Computed values

crystal; space group; system; functional; remark; result
CmCl3; P6_3/m; -; DFT (PBEsol); -; "elastic constant C44 33.06 GPa; largest spin moment on one atom 6.731 μB; Poisson's ratio (Hill average) 0.270; longitudinal speed of sound in a polycrystal 3.331 km/s; transverse speed of sound in a polycrystal 1.869 km/s; elastic Debye temperature 215.1 K"
ScZrRuFe; F-43m; (110)-oriented surface, 8.9 Å slab; DFT (PBEsol); -; work function 4.2 eV
Zr4Ni4LiAg; P4/m; -; DFT (PBEsol); -; volume 16 Å³ per atom
Zn2Ga2N2SO; Pm; -; HSEsol; -; mean electron effective mass 0.19 electron masses
Fe2Co3Pt3Ni4; P-1; -; r2SCAN meta-GGA; -; volume 12 Å³ per atom
La4SbP2Se; P2/m; neutral phosphorus self-interstitial (P_i), 32-atom simulation cell, with respect to the elemental phases; DFT-LDA; doubtful: it includes the strain energy of another functional's geometry; formation energy 1.2 eV
SrHOI; Pnma; (010)-oriented surface, 10.5 Å slab; MACE-MPA-0 (machine-learned potential); -; surface energy 0.5 J/m²
ordered Cd0.2Zn0.8Se0.8Te0.2; Cm; -; SCAN+rVV10; -; theoretical gap between filled and empty levels 0.062 eV
LaYSc6; P-6m2; neutral scandium vacancy (V_Sc) (site 2 of 2), 24-atom simulation cell, with respect to the elemental phases; r2SCAN+SOC; doubtful: it includes the strain energy of another functional's geometry; formation energy 1.5 eV
Sc4SnN2S; P-6m2; -; BEEF-vdW; -; density of states within about 0.4 eV of the Fermi level 0.359 states/eV per atom
ordered Ta2Ga0.5Al0.5C; P-6m2; (11-20)-oriented surface, 4.6 Å slab; r2SCAN+D3(BJ)-ATM; -; work function 3.8 eV
MoPt3; P4/mmm; neutral platinum vacancy (V_Pt) (next to 12 Pt), supercell of 36 atoms, under molybdenum-rich conditions; HSE06 hybrid DFT; doubtful: it includes the strain energy of another functional's geometry; formation energy 1.4 eV
ordered Mg0.5Cd0.25Hg0.25Te0.5Se0.5; P1; -; DFT (PBEsol); -; bulk modulus 43 GPa
Rh5CuAl4; P4/mmm; (110)-oriented surface, 4.2 Å slab; r2SCAN meta-GGA; -; density of states within about 0.2 eV of the Fermi level 0.616 states/eV per atom
ScPdCuSn; F-43m; neutral H interstitial, 32-atom cell, from the pure elements; HSE06 hybrid DFT; doubtful: it includes the strain energy of another functional's geometry; formation energy 0.7 eV
YPdAs2; P4/nmm; -; r2SCAN+D3(BJ); -; volume 19 Å³ per atom
Ca5Ir3O12; P-62m; tin incorporated on the iridium sublattice (Sn_Ir), 1 out of 6; DFT-LDA; doubtful: it includes the strain energy of another functional's geometry; substitution energy -1.8 eV
ordered Mg0.5Cd0.5S0.5Se0.5; Pmn2_1; (100)-oriented surface, 10.4 Å slab; HSE06 hybrid DFT; -; theoretical smallest direct gap 3.167 eV
In4N3P; Pm; -; r2SCAN meta-GGA; -; "lattice constant a 6.010 Å; lattice constant b 3.682 Å; lattice constant c 6.432 Å"
Sn2HfZrS6; Pmc21; -; PET-OMAD-S (machine-learned potential); -; bulk modulus 28 GPa
Hf6AgSb2; P-62m; (10-10)-oriented surface, 20.0 Å slab; SevenNet-l3i5 (machine-learned potential); -; surface energy 1.0 J/m²
SrTe3; P-42_1m; -; WC; -; "hole mass (harmonic mean over directions) 0.711 m_e; median energy of the optical transitions 2.111 eV"
lutetium scandium oxide; Pnma; -; SevenNet-l3i5 (machine-learned potential); -; formation energy -3.6 eV per atom
Ca2MnBr6; C2/m; -; r2SCAN+rVV10; doubtful; hole mass (harmonic mean over directions) 1.824 m_e